Computed values

SmTiGe in #139 / DFT (r2SCAN) / plasma frequency 2.48 eV / rms Fermi velocity 3.54 ×10⁵ m/s / resistivity times mean free path 30.8 ×10⁻¹⁶ Ω m² / lowest plasma frequency 1.75 eV / highest plasma frequency 2.77 eV / resistivity times mean free path along best axis 24.7 ×10⁻¹⁶ Ω m²
Fe2HfSb in #194 / DFT (r2SCAN) / plasma frequency 2.57 eV / rms Fermi velocity 2.76 ×10⁵ m/s / resistivity times mean free path 22.0 ×10⁻¹⁶ Ω m² / lowest plasma frequency 1.55 eV / highest plasma frequency 2.96 eV / resistivity times mean free path along best axis 17.1 ×10⁻¹⁶ Ω m²
CsRb2VSe4 in #121 / r2SCAN+rVV10 / hole mass (in the ab plane) 1.5 m_e / hole mass (along c) 1.5 m_e
Y3AsTe3 in #176 / r2SCAN+rVV10 / volume 36.4 Å³/atom